DFT results

When the added Ga atom (originally bonded to 6 F) carrying 2 NMe2 (the surface has 2 F fewer) on GaF3(01-12) with one added GaF3 unit (2.01 nm² cell) is calculated with r²SCAN+rVV10 (remark: a state may be metastable), the Bader charge of the Ga atom is 1.97 e, the total Bader charge of the ligands is -0.72 e, the outward displacement of the Ga atom is 0.11 Å, the length of the Ga atom's shortest bond to the surface is 2.00 Å and the number of the Ga atom's remaining bonds to the surface is 2.